Calculations on a Zn atom (bonded to 5 O; 3.08 Å from the defect) at an O vacancy holding one H (charge +1; as H on metal; the missing O was bonded to 1 In, 1 Ga and 2 Zn; nearest metals Ga at 2.0 Å, Zn at 2.2 Å, Zn at 2.4 Å, In at 3.0 Å and Ga at 3.1 Å) in amorphous InGaZnO₄ (a-InGaZnO₄) with DFT (r2SCAN) (remark: not checked against measurements; a learned potential made the glass; without the cell's charged background, about 0.2 eV higher per unit of positive charge; with the core hole its sign may differ) yield an initial-state Zn 1s binding-energy shift (relative to its element's mean in the defect-free film) of 0.18 eV and an initial-state Zn 1s binding-energy shift (relative to the same atom without the defect) of 0.02 eV.